{"compound": "Au1 Nb1 O4 Tl2", "space_group": "No. 12", "method": "HSE06", "calculated band gap [eV]": 3.03}
{"compound": "La1 Li1 Te2", "space_group": "No. 166", "method": "r2SCAN+rVV10", "density [g/cm³]": 5.29, "energy above competing phases [meV/atom]": 33, "cohesive energy [eV/atom]": 4.30}
{"compound": "Cu1 P2 Sc1 Se6", "space_group": "No. 146", "method": "rVV10", "density [g/cm³]": 4.27}
{"compound": "Nd1 Pt1 Si1", "space_group": "No. 109", "method": "PBE", "formation energy [eV per atom]": -1.13}
{"compound": "MgGa2As2", "space_group": "R-3m", "method": "r2SCAN+rVV10", "volume [Å³ per atom]": 21.0}
{"compound": "TlCd2SbTe4", "space_group": "R-3m", "method": "r2SCAN+rVV10", "bulk modulus [GPa]": 37}
{"compound": "Cd1 Ni4 Zr1", "space_group": "No. 216", "method": "r2SCAN", "net magnetic moment [μB per atom]": 0.00}
{"compound": "BeB2O4", "space_group": "P-42m", "method": "r2SCAN", "density [g/cm³]": 3.32, "cohesive energy [eV/atom]": 6.49}
{"compound": "Hf3 O10 Sr4", "space_group": "No. 139", "method": "r2SCAN", "formation energy [eV per atom]": -3.54}
{"compound": "Ge2 Sb1 Te2", "space_group": "No. 160", "method": "r2SCAN", "electronic permittivity by r2SCAN": 35.64}
{"compound": "Mg1 Rb1 Sb1", "space_group": "No. 187", "method": "HSE06", "calculated least direct gap [eV]": 1.44}
{"compound": "perovskite CuSeO₃", "space_group": "No. 62", "method": "r2SCAN", "spin polarisation of a current along its best direction [%]": 0.0, "largest altermagnetic splitting [eV]": 0.00, "mean altermagnetic splitting [eV]": 0.000}